A (101) film of Mg5Y (about 13 Å thick ({301} on the underlying tetragonal axes), with Ag for the outermost Mg) was studied in r²SCAN, where its calculated band gap equals 0.00 eV.

V_La⁰ in LaPdIn in P31m (27-atom cell, from the pure elements) was studied in PET-OMat-S (machine-learned potential), where its E_f equals 2.74 eV.

Within HSE06, HfV3O8 in Cm is found to have an electronic DOS in a window of about ±0.4 eV centered on the Fermi energy of 0.019 states/eV per atom and a largest local magnetic moment (spin contribution) of 0.845 Bohr magnetons.

V₂Fe₃NiZn₆ in I4mm was studied in PBEsol+DMFT, where its calculated band gap equals 0.00 eV.

A neutral O interstitial in SrPbSe2 in R-3m (28-atom cell, from the pure elements) was studied in LDA (remark: doubtful: it includes the strain energy of another functional's geometry), where its E_f equals -1.55 eV.

Within PET-OMAD-S (machine-learned potential), LaSnSe in I4/mmm is found to have a C44 of 19.07 GPa, a Poisson's ratio (Voigt–Reuss–Hill average) of 0.281, a longitudinal sound velocity vl (polycrystalline) of 3.667 km/s, a speed of sound (shear waves, polycrystal) of 2.023 km/s and a Debye temperature from elastic constants of 221.8 K.

Yb₄Rh₇Sb₆ in Im3̄m was studied in r²SCAN (remark: doubtful), where its electronic DOS in a window of about ±0.4 eV centered on the Fermi energy equals 3.742 states/eV per atom.

Fe4CoGa in Cm was studied in HSE06, where its calculated band gap equals 0.00 eV.

calcium indate (CaIn₂O₄) in Cmcm was studied in GW (G0W0@r2SCAN), where its calculated band gap equals 3.30 eV. Measurements on CaIn2O4 (Pnma) find a band gap of 3.2 eV (powder, approximate, RuO2-loaded photocatalyst).

Within SG4, PdPt₂Sb₂ in R3̄m (remark: doubtful: it includes the strain energy of another functional's geometry) is found to have an E_form of -0.39 eV/atom.

Ga substituting for Sn (6-fold site) in YV6Sn6 in P6/mmm (1 in 18) was studied in PET-OMAD-S (machine-learned potential), where its substitution energy equals -0.04 eV.

Ta_Ca (11-fold site) in Ca₂AuGe₂ in C2/m (1 in 12) was studied in r²SCAN, where its lattice parameter along the a axis equals 10.64 Å, its unit cell dimension b equals 4.443 Å, its unit cell dimension c equals 10.69 Å, its average of the 11 shortest interatomic distances from the doping site equals 3.030 Å and its ΔV/V (per-atom volumes) equals -1.856 %.

Within SG4, ScAu₅(101̄0) in P6̄2m (17.3 Å film) (remark: doubtful: it includes the strain energy of another functional's geometry) is found to have a surface energy per unit area of 1.24 J m-2.

Within r²SCAN, Sc₂Mn₂CSi₂(100) in I4/mmm (9.4 Å film) is found to have an electronic DOS in a window of about ±0.2 eV centered on the Fermi energy of 0.590 states/eV per atom, a DOS spin polarization near EF of 8.11 % and a largest local magnetic moment (spin contribution) of 2.789 Bohr magnetons.

Within PBEsol, RuSbP(110) in Pmn2₁ (10.6 Å film) is found to have a surface energy per unit area of 1.31 J m-2.

Ta₅Nb₃C₈ in R3̄m was studied in BLYP, where its electronic DOS in a window of about ±0.4 eV centered on the Fermi energy equals 0.349 states/eV per atom.

MnZn₁₂ in Im3̄ was studied in MACE-MPA-0 (machine-learned potential), where its Hill shear modulus equals 10.56 GPa, its VRH-averaged elastic modulus E equals 30.11 GPa, its C11 equals 82.23 GPa, its C12 equals 59.77 GPa, its C44 equals 10.14 GPa and its ω_max(Γ) of the simulation cell equals 188.8 cm-1.

Br_I (2-fold site) in Cs₂CaI₄ in I4/mmm (1 in 20) was studied in HSE06 (remark: doubtful: it includes the strain energy of another functional's geometry), where its substitution energy equals -0.42 eV.

Ir₂CoAl₄(0001) in R3̄m (13.3 Å film) was studied in r2SCAN+rVV10, where its surface energy per unit area equals 1.84 J m-2.

WMoRu₄Ir₂ in Amm2 was studied in r2SCAN-L, where its electronic DOS in a window of about ±0.4 eV centered on the Fermi energy equals 0.713 states/eV per atom.

V_Pt⁰ in V₆PtGa in Pm3̄ (32-atom cell) was studied in MS-PBEl, where its electronic DOS in a window of about ±0.4 eV centered on the Fermi energy equals 1.202 states/eV per atom.

Within r2SCAN+rVV10, Cu_Ni (9-fold site) in Mg₃TiNi₄ in P4/mmm (1 in 16) is found to have an electronic DOS in a window of about ±0.4 eV centered on the Fermi energy of 0.581 states/eV per atom.

V_Al⁰ (site 2 of 2) in In₃AlNP₃ in R3m (48-atom cell) was studied in r²SCAN, where its average nearest-neighbor outward relaxation at the defect site equals -0.649 Å and its maximum change in position of a host atom equals 2.199 Å.

V_S⁰ (site 4 of 7) in TaW₃S₇Te in P1 (24-atom cell, from the pure elements) was studied in PET-OMAD-S (machine-learned potential) (remark: doubtful: it includes the strain energy of another functional's geometry), where its E_f equals 3.52 eV.